Relaxed structures from a DFT study of these cases:
- N on O's site with added H near the interface of amorphous SiO2 on amorphous InGaZnO4 (model 2)
- N on O's site near the interface of amorphous SiO2 on amorphous InGaZnO4 (model 2)

They can include metastable forms and reference structures, such as a clean host or a free molecule. Learned potentials proposed many of the starting structures, and made any amorphous part.

A periodic cell (Ga20HIn20NO149Si35Zn20, charge +4), relaxed in HSE06:
246
Lattice="11 0 0 0 11 0 0 0 26.7144" pbc="T T T"
In 10.84 9.096 0.024
O 6.859 1.276 0.097
O 1.195 6.913 0.091
O 3.508 9.156 0.108
O 7.245 3.732 0.568
Zn 10.728 3.444 0.656
O 6.627 6.785 0.685
O 6.658 9.373 0.819
O 9.498 10.586 0.8
Zn 5.676 10.991 0.853
Zn 2.691 7.688 1.136
Ga 2.436 10.52 1.157
O 9.788 7.994 1.427
Zn 2.466 2.471 1.735
O 3.795 6.31 1.717
Zn 10.873 6.413 1.66
O 1.44 9.105 1.846
O 4.075 0.095 1.854
O 9.056 5.432 1.942
O 1.095 3.987 2.017
O 9.753 2.49 2.119
Zn 10.374 0.624 2.207
In 8.356 9.334 2.171
O 1.415 0.862 2.283
In 5.604 6.684 2.52
In 8.046 3.572 2.722
O 3.589 3.34 2.965
In 2.735 5.208 3.123
O 1.133 6.677 3.176
O 7.235 7.861 3.267
O 6.674 2.239 3.488
Ga 8.443 6.399 3.463
Ga 4.494 10.352 3.549
O 8.951 10.877 3.455
O 6.86 5.243 3.559
Ga 1.481 8.479 3.647
In 0.19 3.142 3.719
O 6.311 10.377 3.721
O 3.385 8.866 3.837
Zn 4.84 2.511 4.115
Zn 1.843 0.582 4.236
Ga 7.35 0.807 4.433
O 9.557 4.167 4.399
O 4.459 6.349 4.377
O 9.607 7.222 4.526
O 3.759 0.706 4.586
O 0.744 9.89 4.677
O 1.621 4.564 4.965
O 0.55 1.677 5.118
Zn 6.916 8.794 5.05
Ga 5.862 5.302 5.249
In 0.07 6.043 5.215
Zn 9.95 10.852 5.2
Ga 3.757 7.798 5.447
O 8.706 1.341 5.633
O 1.699 7.632 5.598
O 4.642 3.89 5.673
O 5.125 9.087 5.973
O 6.18 1.133 6.146
O 6.725 6.823 6.072
O 8.36 9.689 6.074
Ga 2.861 3.922 6.207
O 7.23 4.308 6.235
In 9.133 3.255 6.335
Ga 1.177 9.262 6.432
In 4.377 0.175 6.555
O 9.773 5.388 6.84
O 2.775 2.181 6.851
O 4.035 6.837 7.045
O 0.114 0 7.126
Ga 7.954 5.875 7.132
O 2.763 9.846 7.103
Ga 0.986 1.682 7.237
Zn 6.197 2.898 7.155
Zn 7.741 0.506 7.332
O 10.818 3.039 7.544
Zn 5.728 7.803 7.485
Ga 8.889 8.901 7.618
O 10.807 8.906 7.756
O 2.273 4.693 7.892
O 7.994 2.342 8.136
Zn 0.178 4.764 8.249
O 8.233 7.373 8.286
N 0.045 10.231 8.36
Ga 3.104 6.248 8.453
O 4.739 0.24 8.593
Zn 3.152 2.854 8.822
O 5.196 3.213 8.78
O 8.041 10.108 8.804
O 7.254 5.216 8.863
In 3.535 9.472 9.001
O 1.6 1.609 9.102
O 10.55 6.203 9.346
O 5.285 8.382 9.259
O 2.224 7.603 9.373
H 2.317 0.481 9.81
Ga 5.742 4.68 9.789
O 4.265 5.845 9.842
Ga 8.701 5.998 9.8
Ga 8.511 2.666 9.868
Zn 9.671 10.598 9.9
In 5.216 1.382 10.249
Ga 0.574 7.42 10.195
O 9.866 1.495 10.267
In 6.873 8.995 10.431
O 2.758 10.76 10.379
Ga 0.57 2.076 10.546
O 9.088 4.286 10.598
O 3.705 2.742 10.754
O 10.957 9.085 10.789
O 7.131 2.037 11.029
O 1.05 3.826 10.961
O 8.186 7.176 11.139
Ga 4.116 6.991 11.327
O 5.644 10.632 11.437
O 6.063 4.848 11.6
O 8.414 9.869 11.591
Ga 2.758 3.936 11.705
In 1.481 10.143 11.838
Zn 10.534 4.719 11.873
O 0.161 6.653 11.958
O 3.007 8.403 12.017
O 0.916 1.149 12.122
O 5.608 7.862 12.077
O 3.114 5.732 12.302
In 9.661 8.301 12.364
In 7.348 0.41 12.583
Zn 6.915 3.409 12.567
In 6.989 6.352 12.791
In 4.497 9.596 13.013
Zn 1.658 7.157 13.123
O 2.696 3.445 13.457
O 0.521 8.917 13.494
O 6.176 1.988 13.598
O 10.458 3.688 13.629
O 8.087 4.68 13.572
O 2.558 10.45 13.738
O 8.972 0.669 13.784
In 0.976 2.23 13.869
O 8.507 7.426 13.89
O 5.794 10.597 14.234
In 3.548 5.078 14.344
O 5.404 6.137 14.352
Si 9.221 4.129 14.62
Si 1.283 9.896 14.588
O 0.232 0.094 14.907
Si 5.666 1.107 14.869
O 2.252 6.632 14.996
Si 9.575 10.988 15.081
O 9.119 9.455 15.225
O 4.163 1.493 15.309
O 8.494 2.956 15.429
Si 8.349 8.066 15.392
O 4.198 8.204 15.509
Si 5.448 7.154 15.644
O 6.747 8.075 15.639
O 1.664 2.488 15.712
O 9.818 5.115 15.764
O 1.705 9.08 15.889
O 6.647 1.259 16.138
Si 2.692 7.817 16.06
Si 3.17 2.417 16.18
O 3.918 3.974 16.171
O 9.224 0.702 16.472
Si 8.1 1.851 16.533
O 8.957 7.31 16.651
O 5.202 6.175 16.899
Si 9.414 5.849 17.165
Si 4.725 4.722 17.443
O 2.75 7.48 17.608
O 3.141 1.981 17.706
O 5.971 3.831 17.854
O 8.219 5.091 17.934
O 8.128 2.45 18.016
O 10.601 6.07 18.218
O 0.732 0.795 18.403
Si 7.447 3.808 18.537
O 3.685 4.854 18.634
Si 1.992 1.774 18.818
Si 2.659 7.897 19.186
O 9.843 9.777 19.234
O 1.379 3.182 19.309
O 3.048 9.439 19.427
Si 10.851 0.033 19.547
Si 10.917 6.533 19.747
O 1.186 7.516 19.683
O 2.87 1.063 19.975
O 7.379 3.767 20.137
O 3.68 7.021 20.055
Si 3.828 5.428 20.154
O 9.944 1.117 20.363
O 9.756 7.429 20.442
Si 2.559 10.569 20.489
O 0.191 5.173 20.597
Si 9.305 8.976 20.58
O 0.964 10.437 20.571
Si 1.289 3.984 20.707
O 5.292 5.185 20.694
O 7.713 9.005 20.937
O 2.711 4.69 21.041
Si 6.496 4.375 21.348
Si 9.383 0.56 21.78
O 9.819 9.957 21.826
O 7.764 0.494 21.896
O 1.006 2.872 21.853
O 3.172 10.451 21.951
O 7.373 5.425 22.166
Si 7.233 9.963 22.177
O 5.855 3.221 22.279
O 5.642 9.83 22.268
O 10.007 1.492 22.948
Si 4.394 10.556 22.963
Si 0.429 2.226 23.194
O 4.873 1.036 23.39
O 8.825 7.308 23.367
O 9.548 4.869 23.466
Si 8.217 5.807 23.462
Si 5.278 2.568 23.609
O 7.799 9.647 23.684
O 1.299 1.146 24.076
O 3.903 3.261 24.203
O 0.435 3.402 24.306
Si 8.819 8.583 24.346
O 3.859 9.837 24.307
O 0.836 5.946 24.402
Si 10.703 4.801 24.55
O 6.405 2.764 24.781
O 7.396 5.572 24.81
O 10.244 9.128 24.816
O 3.03 7.334 24.972
Si 3.933 8.632 25.341
O 5.479 8.176 25.421
Si 1.961 6.25 25.507
Si 1.09 1.241 25.677
Si 3.41 3.42 25.718
O 8.112 8.088 25.768
O 2.717 4.856 25.951
O 10.136 4.816 26.105
O 10.649 1.788 26.227
O 2.302 2.277 26.302
Si 6.287 2.772 26.392
O 1.359 10.795 26.376
Zn 8.817 1.034 26.516
Si 6.668 8.127 26.477
O 4.69 3.066 26.702
In 8.175 5.532 26.659

A periodic cell (Ga20HIn20NO149Si35Zn20), relaxed in HSE06:
246
Lattice="11 0 0 0 11 0 0 0 26.7144" pbc="T T T"
O 6.975 1.413 0.098
In 8.373 5.707 0.064
In 0.016 9.043 0.076
O 3.542 9.062 0.118
Zn 9.026 1.148 0.198
O 7.248 3.906 0.518
Zn 10.728 3.509 0.617
O 6.743 6.883 0.73
Zn 5.898 0.117 0.91
O 6.833 9.451 0.905
O 9.759 10.555 0.985
Ga 2.562 10.531 1.096
Zn 2.698 7.574 1.231
O 9.785 7.851 1.326
O 9.511 2.39 1.735
Zn 2.356 2.576 1.729
O 4.007 6.264 1.694
O 4.253 0.045 1.767
O 1.476 9.189 1.81
O 0.999 4.067 2.019
O 1.648 0.863 2.136
O 9.083 5.328 2.062
Zn 10.75 6.553 2.325
In 8.531 9.241 2.265
Zn 10.579 0.762 2.418
In 7.934 3.438 2.589
In 5.762 6.668 2.586
O 3.589 3.365 2.897
O 1.536 6.841 2.901
In 2.887 5.266 3.184
O 6.645 2.015 3.352
O 7.499 7.655 3.443
Ga 4.587 10.283 3.443
O 6.798 5.08 3.633
Ga 1.688 8.591 3.642
O 8.959 10.807 3.559
O 3.596 8.761 3.659
In 0.116 3.665 3.846
Ga 8.522 5.995 3.802
O 6.38 10.211 3.765
Zn 4.845 2.405 3.954
Zn 1.919 0.808 4.236
O 0.18 1.675 4.204
Ga 7.386 0.678 4.412
O 9.179 4.068 4.4
O 4.497 6.265 4.401
O 10.11 6.696 4.392
O 3.872 0.645 4.462
O 0.959 10.02 4.621
O 1.659 4.603 5.002
Zn 10.117 0.184 5.135
Zn 6.902 8.708 5.106
Ga 5.779 5.157 5.312
Ga 3.762 7.713 5.427
O 4.635 3.64 5.545
O 1.88 7.778 5.472
O 8.614 1.379 5.645
O 5.024 9.032 5.961
Ga 2.834 3.581 6.051
O 6.697 6.765 6.104
O 6.147 0.985 6.249
In 0.201 6.557 6.166
O 8.214 9.602 6.213
O 2.365 1.795 6.271
In 9.024 3.267 6.422
O 7.064 4.258 6.428
In 4.29 0.093 6.481
Ga 1.069 9.537 6.484
O 10.984 0.07 6.899
O 4.06 6.665 7.011
Zn 6.145 2.711 7.249
O 9.541 5.334 7.162
Zn 7.831 0.37 7.275
Ga 7.738 5.845 7.325
O 2.693 9.945 7.266
Ga 0.883 1.556 7.402
N 10.899 8.35 7.435
O 10.859 3.07 7.465
Zn 5.6 7.795 7.468
Ga 9.09 8.856 7.624
O 2.93 4.02 7.824
O 8.028 2.252 8.142
O 1.227 6.062 8.06
Ga 3.05 5.824 8.239
O 8.206 7.418 8.431
O 4.412 0.655 8.595
Zn 10.945 4.652 8.604
Zn 3.305 2.437 8.855
O 8.335 10.113 8.864
O 5.438 3.081 9.019
O 7.07 5.331 9.046
O 1.606 1.41 9.102
Ga 0.69 7.822 9.096
O 5.402 8.75 9.057
In 3.564 9.753 9.151
O 2.513 7.907 9.639
Ga 8.534 2.633 9.838
O 4.08 5.767 9.805
Ga 8.597 6.101 9.835
Ga 5.58 4.67 9.913
O 10.502 6.554 9.903
O 9.912 1.475 10.218
Zn 9.718 10.566 10.154
O 9.271 4.315 10.303
In 7.011 8.983 10.275
In 5.285 1.408 10.392
Ga 0.641 1.974 10.528
O 0.101 9.206 10.48
O 3.68 2.702 10.827
O 0.955 3.772 10.919
H 10.763 6.48 10.88
O 3.363 10.583 11.044
O 7.289 2.107 11.147
Ga 3.631 7.12 11.107
O 8.009 7.182 11.214
O 5.973 10.65 11.3
Ga 2.675 3.927 11.655
O 5.937 4.799 11.729
O 8.541 9.8 11.661
O 5.298 7.868 11.824
In 1.512 10.044 11.774
Zn 10.396 4.518 11.992
O 0.857 1.053 12.104
O 2.934 5.703 12.231
O 10.794 6.42 12.382
In 9.595 8.155 12.395
O 2.734 8.286 12.361
In 7.441 0.399 12.558
Zn 6.918 3.422 12.648
In 6.684 6.461 12.738
In 4.388 9.684 12.677
Zn 1.426 7.061 13.167
O 2.601 3.433 13.436
O 0.296 8.969 13.455
O 6.133 1.937 13.559
O 8.11 4.701 13.56
O 10.357 3.451 13.69
O 2.36 10.537 13.819
O 8.874 0.683 13.918
In 1.003 2.061 13.872
O 8.173 7.526 13.893
O 5.597 10.546 14.12
In 3.447 5.11 14.247
O 5.27 6.233 14.39
Si 9.16 4.059 14.638
Si 1.113 9.873 14.564
Si 5.568 1.034 14.781
O 0.103 0.067 15.03
O 2.126 6.539 15.056
Si 9.469 10.963 15.191
O 4.105 1.527 15.257
Si 8.143 8.081 15.416
O 8.971 9.447 15.365
O 8.31 3.001 15.511
O 4.014 8.224 15.62
O 1.615 2.478 15.726
Si 5.285 7.231 15.7
O 9.836 5.034 15.766
O 6.571 8.165 15.799
O 1.466 8.971 15.847
O 6.547 1.146 16.078
Si 3.133 2.438 16.148
Si 2.511 7.773 16.065
O 3.855 4.004 16.152
Si 7.942 1.821 16.546
O 9.118 0.724 16.56
O 8.797 7.206 16.579
O 5.103 6.21 16.939
Si 9.383 5.813 17.12
Si 4.648 4.744 17.426
O 2.558 7.464 17.632
O 3.156 1.986 17.679
O 5.916 3.886 17.84
O 8.254 5.007 17.936
O 7.921 2.373 18.057
O 10.552 6.16 18.174
O 0.759 0.791 18.413
Si 7.377 3.802 18.54
O 3.655 4.842 18.664
Si 2.022 1.778 18.802
Si 2.58 7.909 19.189
O 1.407 3.19 19.278
O 9.886 9.778 19.251
O 2.994 9.449 19.419
Si 10.873 0.05 19.566
Si 10.862 6.548 19.725
O 1.134 7.531 19.767
O 2.911 1.07 19.957
O 3.649 7.051 20.019
O 7.337 3.857 20.139
Si 3.806 5.462 20.163
O 9.947 1.136 20.35
O 9.701 7.434 20.436
O 0.139 5.153 20.515
Si 2.581 10.591 20.506
Si 9.309 8.998 20.598
O 0.985 10.501 20.617
Si 1.27 3.997 20.674
O 5.263 5.267 20.748
O 2.664 4.746 21.036
O 7.722 9.061 20.954
Si 6.487 4.454 21.384
Si 9.415 0.596 21.791
O 1 2.872 21.795
O 9.846 9.987 21.823
O 7.797 0.542 21.888
O 3.233 10.449 21.943
O 5.854 3.251 22.242
O 7.365 5.467 22.241
Si 7.276 10.017 22.22
O 5.688 9.88 22.306
O 10.055 1.523 22.937
Si 4.428 10.598 22.998
Si 0.473 2.272 23.19
O 4.874 1.101 23.357
O 9.639 5.002 23.399
O 8.821 7.407 23.357
Si 8.275 5.882 23.509
Si 5.302 2.627 23.604
O 7.883 9.736 23.702
O 1.396 1.225 24.024
O 3.952 3.36 24.167
O 0.477 3.49 24.227
O 0.958 6.009 24.282
O 3.925 9.898 24.347
Si 8.896 8.659 24.384
Si 10.79 4.906 24.502
O 6.461 2.814 24.727
O 3.243 7.349 24.784
O 10.33 9.153 24.849
O 7.555 5.628 24.897
Si 2.08 6.385 25.385
Si 4.026 8.653 25.36
O 5.606 8.316 25.459
Si 1.224 1.279 25.652
Si 3.474 3.529 25.7
O 8.183 8.168 25.78
O 2.785 4.972 25.897
O 10.233 4.914 26.041
O 10.802 1.836 26.177
O 2.388 2.382 26.236
Si 6.371 2.88 26.35
O 1.558 10.824 26.255
Si 6.77 8.229 26.544
O 4.772 3.17 26.639
O 1.337 7.164 26.582

A periodic cell (Ga20HIn20NO149Si35Zn20), relaxed in HSE06:
246
Lattice="11 0 0 0 11 0 0 0 26.7144" pbc="T T T"
O 6.974 1.43 0.101
In 8.375 5.726 0.062
In 0.016 9.06 0.071
O 3.54 9.079 0.121
Zn 9.023 1.165 0.202
O 7.247 3.924 0.517
Zn 10.728 3.524 0.615
O 6.742 6.899 0.724
Zn 5.898 0.134 0.916
O 6.833 9.469 0.901
O 9.759 10.571 0.984
Ga 2.559 10.546 1.102
Zn 2.695 7.591 1.233
O 9.781 7.864 1.311
O 9.512 2.408 1.738
Zn 2.356 2.584 1.735
O 4.005 6.278 1.685
O 4.25 0.066 1.769
O 1.472 9.205 1.814
O 1.002 4.079 2.014
O 1.646 0.874 2.146
O 9.084 5.345 2.057
Zn 10.75 6.575 2.318
In 8.532 9.255 2.259
Zn 10.577 0.775 2.422
In 7.933 3.458 2.588
In 5.761 6.68 2.578
O 3.591 3.379 2.895
O 1.536 6.857 2.9
In 2.884 5.278 3.175
O 6.645 2.034 3.349
O 7.497 7.675 3.43
Ga 4.585 10.305 3.445
O 6.798 5.097 3.63
Ga 1.687 8.61 3.646
O 8.955 10.823 3.557
O 3.596 8.781 3.656
In 0.109 3.673 3.836
Ga 8.519 6.014 3.797
O 6.378 10.234 3.766
Zn 4.846 2.422 3.956
O 0.17 1.686 4.207
Zn 1.91 0.821 4.257
Ga 7.387 0.701 4.412
O 9.18 4.093 4.397
O 4.5 6.28 4.387
O 10.105 6.737 4.367
O 3.869 0.662 4.471
O 0.948 10.03 4.636
O 1.654 4.614 4.992
Zn 10.107 0.189 5.139
Zn 6.918 8.729 5.095
Ga 5.778 5.181 5.315
Ga 3.77 7.727 5.416
O 4.63 3.658 5.543
O 1.89 7.794 5.465
O 8.615 1.407 5.643
Ga 2.827 3.587 6.037
O 5.031 9.046 5.954
In 0.204 6.585 6.127
O 6.721 6.792 6.084
O 8.227 9.628 6.207
O 6.148 1.004 6.25
O 2.332 1.812 6.261
In 9.02 3.295 6.427
O 7.057 4.284 6.436
In 4.303 0.093 6.482
Ga 1.058 9.551 6.504
O 10.969 0.085 6.908
O 4.109 6.655 6.983
O 9.547 5.362 7.111
Zn 7.836 0.391 7.274
Zn 6.142 2.732 7.251
Ga 7.752 5.88 7.323
O 2.696 9.95 7.255
Ga 0.858 1.58 7.404
O 10.843 3.102 7.509
Zn 5.625 7.816 7.453
N 10.894 8.357 7.453
Ga 9.086 8.872 7.627
O 2.934 4.01 7.818
O 1.294 6.094 7.971
O 8.021 2.262 8.146
Ga 3.098 5.811 8.204
O 8.195 7.447 8.436
O 4.399 0.66 8.592
Zn 10.979 4.73 8.566
Zn 3.29 2.426 8.848
O 8.315 10.125 8.864
O 5.442 3.1 9.027
O 7.108 5.345 9.04
O 5.369 8.748 9.047
O 1.593 1.391 9.095
Ga 0.646 7.688 9.09
In 3.532 9.75 9.144
O 2.454 7.918 9.683
O 4.104 5.785 9.786
Ga 8.659 6.079 9.845
O 10.541 6.35 9.841
Ga 8.504 2.607 9.857
Ga 5.617 4.694 9.905
O 9.898 1.456 10.214
Zn 9.668 10.56 10.186
In 6.985 8.972 10.258
In 5.277 1.418 10.379
Ga 0.631 1.94 10.527
O 9.107 4.261 10.475
O 10.969 9.099 10.613
O 3.65 2.681 10.817
O 0.925 3.724 10.962
O 3.306 10.563 11.034
Ga 3.627 7.111 11.096
O 7.254 2.059 11.16
O 8.045 7.191 11.198
H 10.916 6.377 11.287
O 5.913 10.642 11.291
Ga 2.652 3.902 11.659
O 5.951 4.802 11.728
O 8.463 9.819 11.665
O 5.31 7.858 11.806
In 1.485 9.99 11.772
Zn 10.313 4.371 12.007
O 0.824 1 12.1
O 2.92 5.686 12.221
O 10.84 6.37 12.311
In 9.615 8.206 12.315
O 2.754 8.272 12.38
In 7.372 0.38 12.589
Zn 6.946 3.42 12.632
In 4.386 9.686 12.648
In 6.717 6.464 12.715
Zn 1.468 7.054 13.203
O 2.619 3.403 13.439
O 0.303 8.876 13.499
O 6.125 1.971 13.594
O 8.149 4.665 13.579
O 10.375 3.389 13.729
O 2.327 10.525 13.813
O 8.833 0.638 13.936
In 1.037 1.998 13.869
O 8.244 7.5 13.857
O 5.599 10.564 14.095
In 3.476 5.08 14.231
O 5.285 6.21 14.36
Si 1.105 9.838 14.577
Si 9.178 4.01 14.668
Si 5.564 1.041 14.793
O 0.086 0.03 15.023
O 2.147 6.516 15.061
Si 9.452 10.929 15.202
O 4.094 1.499 15.273
Si 8.173 8.038 15.386
O 8.998 9.403 15.389
O 8.312 2.972 15.547
O 4.035 8.203 15.605
O 1.617 2.458 15.726
Si 5.306 7.207 15.669
O 6.592 8.143 15.728
O 9.868 4.989 15.786
O 1.492 8.955 15.862
O 6.536 1.122 16.096
O 3.869 3.99 16.148
Si 2.538 7.755 16.069
Si 3.133 2.43 16.155
O 9.109 0.684 16.576
Si 7.936 1.784 16.57
O 8.774 7.143 16.561
O 5.137 6.19 16.912
Si 9.395 5.776 17.127
Si 4.666 4.734 17.42
O 2.596 7.453 17.635
O 3.159 1.995 17.691
O 5.928 3.875 17.85
O 8.286 4.957 17.955
O 7.908 2.329 18.083
O 10.557 6.165 18.174
O 0.76 0.795 18.411
Si 7.385 3.77 18.557
O 3.668 4.855 18.651
Si 2.02 1.783 18.807
Si 2.595 7.912 19.19
O 9.883 9.784 19.25
O 1.403 3.195 19.279
O 3.008 9.453 19.418
Si 10.875 0.052 19.563
Si 10.871 6.557 19.724
O 1.14 7.544 19.751
O 2.906 1.075 19.963
O 3.653 7.052 20.031
O 7.345 3.836 20.155
Si 3.819 5.463 20.155
O 9.958 1.143 20.35
O 9.71 7.442 20.437
O 0.155 5.167 20.518
Si 2.584 10.591 20.505
Si 9.311 9.005 20.599
O 0.988 10.491 20.608
Si 1.278 4.004 20.675
O 5.28 5.268 20.728
O 2.681 4.74 21.029
O 7.723 9.068 20.955
Si 6.492 4.455 21.386
Si 9.419 0.604 21.789
O 1.005 2.882 21.797
O 9.848 9.995 21.822
O 7.8 0.552 21.88
O 3.232 10.454 21.944
O 5.843 3.264 22.248
O 7.368 5.473 22.239
Si 7.276 10.028 22.217
O 5.687 9.894 22.304
O 10.056 1.534 22.935
Si 4.426 10.608 22.999
Si 0.474 2.283 23.192
O 4.87 1.111 23.359
O 9.643 5.018 23.395
O 8.818 7.421 23.353
Si 8.277 5.894 23.506
Si 5.294 2.637 23.609
O 7.883 9.752 23.699
O 1.395 1.236 24.027
O 3.944 3.369 24.172
O 0.477 3.502 24.227
O 0.96 6.021 24.282
O 3.921 9.909 24.346
Si 8.895 8.673 24.38
Si 10.792 4.92 24.5
O 6.455 2.827 24.73
O 3.244 7.36 24.789
O 10.329 9.166 24.844
O 7.558 5.639 24.895
Si 2.08 6.398 25.388
Si 4.024 8.667 25.363
O 5.604 8.333 25.457
Si 1.221 1.292 25.655
Si 3.47 3.541 25.706
O 8.18 8.184 25.774
O 2.78 4.984 25.902
O 10.234 4.929 26.038
O 10.799 1.85 26.177
O 2.385 2.393 26.241
O 1.554 10.837 26.259
Si 6.368 2.895 26.353
Si 6.769 8.246 26.541
O 4.77 3.183 26.643
O 1.335 7.179 26.582

A periodic cell (Ga20In20O150Si35Zn20), relaxed in r2SCAN:
245
Lattice="11 0 0 0 11 0 0 0 26.7144" pbc="T T T"
In 8.379 5.845 0.073
O 3.493 9.114 0.148
Zn 8.957 1.246 0.207
O 6.941 1.47 0.217
O 7.278 3.954 0.487
O 6.608 6.929 0.595
Zn 10.688 3.599 0.668
O 6.736 9.523 0.812
O 9.667 10.56 0.818
Zn 5.846 0.183 1.061
O 9.699 7.82 1.147
Ga 2.49 10.551 1.133
Zn 2.573 7.629 1.247
O 3.846 6.286 1.644
O 4.114 0.196 1.815
Zn 2.355 2.57 1.783
O 9.593 2.418 1.904
O 1.399 9.235 1.851
O 0.996 4.058 2.067
O 9.012 5.376 2.057
In 8.47 9.267 2.116
Zn 10.513 0.621 2.282
O 1.474 0.909 2.276
Zn 10.617 6.602 2.317
In 5.646 6.703 2.452
In 7.901 3.528 2.579
O 3.549 3.402 2.958
O 1.422 6.902 2.961
In 2.789 5.306 3.19
O 7.364 7.769 3.184
O 6.592 2.144 3.441
O 9.019 10.874 3.408
O 6.65 5.082 3.459
Ga 4.524 10.445 3.493
O 6.346 10.387 3.615
Ga 1.633 8.626 3.704
In 0.042 3.463 3.815
O 3.526 8.929 3.782
Ga 8.304 6.132 3.89
Zn 4.794 2.549 4.116
O 9.923 6.96 4.176
Zn 1.874 0.713 4.257
Ga 7.414 0.77 4.394
O 9.166 4.127 4.383
O 4.47 6.412 4.362
O 3.813 0.768 4.603
O 0.865 10.001 4.695
Zn 6.968 8.728 4.882
O 0.556 1.877 5.013
O 1.47 4.771 4.98
Ga 5.783 5.255 5.213
Zn 10.044 10.9 5.161
O 7.188 6.635 5.517
Ga 3.832 7.852 5.48
O 8.758 1.409 5.556
O 4.485 3.921 5.621
O 1.906 7.748 5.587
In 0.153 6.464 5.74
O 8.328 9.739 5.835
O 5.298 9.045 5.912
O 6.283 1.069 6.202
Ga 2.716 4.048 6.215
In 9.045 3.316 6.396
O 7.026 4.296 6.384
In 4.53 0.049 6.515
Ga 1.102 9.417 6.678
O 2.639 2.329 6.862
O 9.659 5.4 6.916
O 10.624 8.179 6.912
O 0.033 0.041 6.962
O 4.381 6.789 7.011
O 2.933 9.811 6.971
Ga 0.883 1.69 7.139
Zn 7.998 0.465 7.245
Ga 7.851 5.9 7.165
Zn 6.207 2.764 7.257
Ga 8.929 8.81 7.305
O 10.795 3.095 7.574
Zn 5.821 8.057 7.566
O 2.127 5.075 7.707
O 7.698 7.61 7.975
O 8.056 2.283 8.134
Zn 0.236 4.753 8.39
Ga 3.343 6.27 8.406
O 4.452 0.578 8.583
O 8.66 10.146 8.561
O 1.068 9.387 8.72
Zn 3.252 2.228 8.754
O 5.362 3.149 8.923
O 7.462 5.202 8.927
O 1.52 1.268 8.994
Zn 10.508 10.694 8.979
In 3.254 9.814 9.093
O 5.186 8.798 9.188
O 10.595 6.288 9.408
Ga 0.64 7.807 9.614
O 2.494 7.378 9.667
Ga 5.895 4.671 9.817
O 4.506 5.866 9.77
Ga 8.674 2.44 9.856
Ga 8.876 5.741 10.006
O 10.03 1.251 10.075
In 5.354 1.41 10.341
Ga 0.691 1.914 10.496
In 6.784 8.822 10.502
O 9.276 4.045 10.635
O 3.609 2.509 10.699
O 1.052 3.699 10.885
O 10.915 8.85 10.939
O 3.141 10.449 11.035
O 7.336 1.937 11.087
O 8.108 6.956 11.134
Ga 3.793 6.992 11.212
O 5.786 10.649 11.364
Ga 2.761 3.775 11.642
O 6.136 4.656 11.639
O 8.216 9.518 11.827
O 5.417 7.786 11.919
In 1.345 10.013 11.901
Zn 10.62 4.493 12.049
O 0.838 1.05 12.129
O 3.149 5.521 12.181
In 9.597 8.031 12.384
O 2.787 8.149 12.372
O 10.84 6.316 12.516
In 7.401 0.248 12.591
Zn 7.098 3.281 12.592
In 4.288 9.693 12.711
In 6.814 6.286 12.783
Zn 1.399 7.068 13.239
O 2.643 3.328 13.431
O 6.162 1.902 13.552
O 8.1 4.61 13.624
O 0.335 8.888 13.616
O 10.399 3.411 13.749
O 8.908 0.629 13.898
In 1 2.015 13.92
O 8.264 7.352 13.946
O 2.383 10.482 13.869
In 3.458 5.049 14.241
O 5.573 10.516 14.15
O 5.303 6.156 14.38
Si 9.197 4.016 14.682
Si 1.153 9.828 14.677
Si 5.575 1.018 14.783
O 0.132 0.041 15.085
O 2.151 6.495 15.093
Si 9.481 10.905 15.184
O 4.108 1.51 15.265
O 9.01 9.376 15.336
Si 8.184 8.008 15.421
O 8.375 2.944 15.569
O 4.051 8.168 15.621
Si 5.33 7.178 15.672
O 6.6 8.137 15.743
O 1.625 2.494 15.765
O 9.842 5.023 15.802
O 1.545 8.962 15.972
O 6.544 1.132 16.09
Si 2.562 7.719 16.108
Si 3.152 2.43 16.165
O 3.892 3.984 16.16
O 9.101 0.629 16.572
Si 7.955 1.76 16.573
O 8.774 7.181 16.66
O 5.181 6.176 16.941
Si 9.382 5.779 17.162
Si 4.682 4.726 17.436
O 3.165 1.984 17.704
O 2.628 7.393 17.675
O 5.919 3.839 17.896
O 8.276 4.942 17.989
O 7.925 2.3 18.093
O 10.563 6.131 18.208
O 0.726 0.803 18.383
Si 7.389 3.735 18.578
O 3.651 4.851 18.649
Si 1.992 1.786 18.791
Si 2.589 7.891 19.216
O 9.817 9.793 19.228
O 1.37 3.197 19.275
O 3.002 9.438 19.428
Si 10.829 0.054 19.527
Si 10.857 6.556 19.75
O 1.12 7.555 19.771
O 2.852 1.073 19.968
O 3.626 7.031 20.09
O 7.351 3.775 20.186
Si 3.809 5.438 20.159
O 9.934 1.154 20.337
O 9.676 7.446 20.439
Si 2.531 10.581 20.49
O 0.155 5.175 20.569
Si 9.257 9.008 20.582
O 0.935 10.461 20.565
Si 1.266 3.991 20.684
O 5.285 5.237 20.699
O 7.661 9.078 20.936
O 2.688 4.692 21.043
Si 6.481 4.427 21.387
O 7.747 0.576 21.841
Si 9.374 0.612 21.768
O 0.988 2.858 21.805
O 9.795 10 21.808
O 3.144 10.458 21.95
O 7.346 5.46 22.237
Si 7.201 10.057 22.182
O 5.806 3.276 22.288
O 5.611 9.922 22.308
O 10.014 1.527 22.934
Si 4.338 10.63 22.999
Si 0.435 2.274 23.195
O 8.763 7.438 23.305
O 4.784 1.133 23.361
O 9.623 5.029 23.393
Si 8.252 5.903 23.496
Si 5.243 2.643 23.639
O 7.822 9.787 23.662
O 1.338 1.234 24.076
O 3.903 3.387 24.228
O 0.445 3.496 24.237
O 0.935 6.024 24.275
Si 8.841 8.703 24.314
O 3.786 9.965 24.356
Si 10.765 4.92 24.503
O 10.299 9.178 24.742
O 6.405 2.785 24.773
O 3.185 7.389 24.814
O 7.553 5.662 24.9
Si 2.032 6.409 25.396
O 5.532 8.413 25.357
Si 3.946 8.721 25.361
Si 1.157 1.336 25.697
O 8.119 8.243 25.718
Si 3.434 3.566 25.762
O 2.717 5 25.944
O 10.225 4.946 26.05
O 10.74 1.909 26.237
O 2.349 2.401 26.311
O 1.467 10.878 26.329
Si 6.342 2.925 26.392
Si 6.684 8.3 26.449
O 1.262 7.207 26.575
O 4.743 3.234 26.703
In 10.965 9.041 26.677
